Computed values

r²SCAN+rVV10 predicts that wurtzite GaN with 16.7% Lu on the cation sublattice ((0001)-oriented film at 0% epitaxial strain, biaxial, one Ga₄₀Lu₈N₄₈ special quasirandom structure, uniform switching through the hexagonal layered (h-BN-type) phase) (remark: not checked against measurements) has an energy barrier to polarisation reversal, ΔEb of 455.3 meV per formula unit, an end-point energy difference of the switching path (final minus initial) at fixed dopant arrangement of 1.6 meV per formula unit and a spontaneous polarization Ps (half the switched charge along c) of 123.2 μC cm⁻².

r²SCAN gives wurtzite Al₀.₆₇Sc₀.₃₃N with 4.17% Gd on the cation sublattice (stress-free, single Al₃₀Sc₁₆Gd₂N₄₈ special quasirandom structure, collective polarization reversal through the hexagonal-BN-like intermediate) (remark: not checked against measurements) an energy barrier to polarisation reversal, ΔEb of 107.8 meV per formula unit and an end-point energy difference of the switching path (final minus initial) at fixed dopant arrangement of 1.9 meV per formula unit.